First-principles data

[DFT (PBEsol)] tetragonal AlGa2SbAs2 (I-4m2), (100) surface plane, 4.1 Å film: CBM depth below vacuum = 3.9 eV